{"formula": "CH₃CH(CH₃)O* → CH₃CHCH₃* + O* on N/Ti-terminated TiN(100)", "xc": "harmonic transition-state theory on r²SCAN+rVV10//rev-vdW-DF2", "remark": "the same calculation in rev-vdW-DF2 missed its lab check on barriers", "log10 of the forward rate constant in s⁻¹ (200 °C)": -3.4, "log10 of the forward rate constant in s⁻¹ (300 °C)": -0.3, "log10 of the forward rate constant in s⁻¹ (400 °C)": 2.0, "log10 of the backward rate constant in s⁻¹ (300 °C, per site at unit coverages)": 0.4}